Computed values

formula & symmetry & case & method & result & observed \\
\hline
InGa3N4 & Cm & Ga 2p core level, reference: gallium, in space group 64 & DFT (r2SCAN) & binding energy from the valence band top 1115.80 eV; binding energy shift -0.60 eV; initial state part of the shift -2.02 eV; screening part of the shift 1.42 eV & - \\
GaCrS3 & C2/c & at 600 K & DFT (r2SCAN) & lattice thermal conductivity (a) 2.8 W/(m K); lattice thermal conductivity (b) 3.4 W/(m K); lattice thermal conductivity (c) 4.4 W/(m K) & - \\
GaZr2C & No. 166 & - & DFT (r2SCAN) & electron phonon coupling lambda 0.36; three lowest branches share of lambda 55 %; superconducting temperature 0.12 K; superconducting temperature anisotropic 0.21 K; superconducting temperature by McMillan's formula 0.15 K; superconducting temperature by Allen and Dynes formula 0.15 K & - \\
Ti2MgO5 & No. 15 & at 300 K & DFT (r2SCAN) & lattice thermal conductivity (a) 7.1 W/(m K); lattice thermal conductivity (b) 6.7 W/(m K); lattice thermal conductivity (c) 8.3 W/(m K) & - \\
La4CuO7 & C2/m & - & r²SCAN and HSE06 & strongest infrared line 277 cm-1; strongest infrared line's intensity 2727 km/mol; total infrared intensity 10539 km/mol; highest polar longitudinal frequency 605 cm-1 & - \\
Zn12Y & No. 139 & - & DFT (r2SCAN) & resistivity at 300 K 10.0 μΩ cm & - \\
Gd2Si2O7 & No. 14 & - & DFT (r2SCAN) & highest phonon frequency 1126 cm-1; highest longitudinal phonon frequency at gamma 1126 cm-1; mean phonon frequency 435 cm-1; Debye temperature of the mean phonon frequency 835 K; widest phonon gap 167 cm-1; zero point energy 80.9 meV/atom & - \\
LiB13C2 & Imma & electrons & HSE06 with spin–orbit coupling & Seebeck coefficient at 600 K (doping 1e+18 per cm³) -655 μV/K; Seebeck coefficient at 600 K (doping 1e+19 per cm³) -457 μV/K; Seebeck coefficient at 600 K (doping 1e+20 per cm³) -264 μV/K; Seebeck coefficient at 600 K (doping 1e+21 per cm³) -105 μV/K & - \\
YbAl3(BO3)4 & R32 & - & DFT (r2SCAN) & energy above hull 0.0 meV/atom; cohesive energy 6.60 eV/atom; density 4.55 g/cm³; formation energy with spin-orbit coupling -3.022 eV/atom & density 4.574 g/cm³ \\
Sc2Te3 & No. 163 & - & r²SCAN and r²SCAN+rVV10 & highest polar longitudinal frequency 281 cm-1 & - \\
Sc6TeO12 & No. 148 & - & DFT (r2SCAN) & strongest Raman line 756 cm-1; strongest Raman line percent of area 22; strongest Raman line efficiency 150 ×10⁻⁹ per cm per sr; total Raman efficiency 690 ×10⁻⁹ per cm per sr; mean electronic permittivity 4.34 & - \\
GaPdDy & No. 62 & - & DFT (r2SCAN) & highest phonon energy 25 meV & - \\